DFT-r2SCAN predicts that V3MnO8 [C2] (remark: not the ground state) has a density of states within about 0.4 eV of the Fermi level of 0.225 states/eV per atom, a spin polarisation near the Fermi level of 69.21 % and a largest spin moment on one atom of 3.988 μB. WC predicts that a neutral missing silver atom in tetragonal Cu2Ag [I4/mmm] (27-atom cell) has a density of states within about 0.4 eV of the Fermi level of 0.279 states/eV per atom. DFT-r2SCAN gives YSc3GeBiTe2 [Pm] a density of states within about 0.4 eV of the Fermi level of 0.360 states/eV per atom, a shear modulus (Hill average) of 41.23 GPa, a Young's modulus (Hill average) of 102.3 GPa, an energy of mixing from Sc4GeBiTe2 and Y4GeBiTe2 in the P2/m structure of 16.75 meV/atom, a Poisson's ratio (Hill average) of 0.241 and a longitudinal speed of sound in a polycrystal of 4.465 km/s. MN15-L predicts that 1T-niobium disulfide has a density of states within about 0.4 eV of the Fermi level of 0.515 states/eV per atom. DFT-HSE06 gives tetragonal GaZn3Au4Sr2 [P-4m2] a density of states within about 0.4 eV of the Fermi level of 0.352 states/eV per atom. optB88-vdW predicts that cubic Cu3Ti4O12 [Im-3] has a density of states within about 0.4 eV of the Fermi level of 0.299 states/eV per atom. HSE12s predicts that zirconium replacing vanadium in tetragonal V2Ti2GeSi [P4mm] (1 in 8) has a density of states within about 0.4 eV of the Fermi level of 0.498 states/eV per atom. DFT-PBEsol gives hexagonal SnInPd6 [P-6m2] a density of states within about 0.4 eV of the Fermi level of 0.546 states/eV per atom. DFT-PBEsol predicts that palladium replacing gold (next to 6 Au and 6 Cu) in trigonal Cu2Au7 [P-31m] (1 in 21) (remark: doubtful) has a density of states within about 0.4 eV of the Fermi level of 0.255 states/eV per atom. DFT-PBEsol gives orthorhombic Al6Ti4Zr3Hf [Imm2] a density of states within about 0.4 eV of the Fermi level of 0.659 states/eV per atom and an energy of mixing from Hf2Ti2Al3 and Zr2Ti2Al3 in the P6/mmm structure of 0.236 meV/atom. rev-vdW-DF2 predicts that orthorhombic PtLaGe2 [Cmcm] has a density of states within about 0.4 eV of the Fermi level of 0.395 states/eV per atom. DFT-PBEsol predicts that molybdenum replacing tungsten in β-tungsten monoboride (1 in 14) has a density of states within about 0.4 eV of the Fermi level of 0.383 states/eV per atom.